At the GGA-PBEsol level, InAlGa2O6 [R3] shows a unit-cell edge length a of 5.088 Å and a c-axis lattice parameter of 13.48 Å.

At the PBE+D3(BJ) level, ZnTa2S4 [P-3m1] shows a unit-cell edge length a of 3.360 Å and a c-axis lattice parameter of 12.06 Å.